Computed values

We ran LDA on Lu,Nb:HfO$_2$, orthorhombic Pbcn, 6.25% Lu + 6.25% Nb on cation sites (stress-free, one quasi-random Hf28Lu2Nb2O64 cell) (remark: not checked against measurements) and found that its energy relative to the polar Pca21 phase is 119.5 meV per formula unit. When La,Ta:HfO$_2$, orthorhombic Pbcn, 6.25% La + 6.25% Ta on cation sites (stress-free, one quasi-random Hf28La2Ta2O64 cell) is calculated with r2SCAN+rVV10 (remark: not checked against measurements), the energy relative to the polar Pca21 phase is 48.2 meV per formula unit.